Computed values

crystal	system	method	remark	Cl 2p3/2 XPS binding energy referred to the vacuum level of the surface before adsorption and calibrated to a single measured peak [eV]
α-cristobalite SiO2 (101) with silanol number αOH = 4.9 nm⁻² (single silanols)	Cl atom (in Cl2H2MoO2; bonded to Mo; accepting 2 H bonds from O) of the adsorbed product of the step O-MoCl3(OH)* + H2O → O-MoCl2(OH)2* + HCl (earlier: MoCl5 binds at O-H and loses Cl as HCl, then H2O replaces the grafted group's Cl with OH, releasing HCl), coverage 0.61 × 10¹⁴ cm⁻²	HSE06 ΔSCF on r2SCAN+rVV10 geometries	its lab check passed, but had no case like this; the product may have lower forms	204.67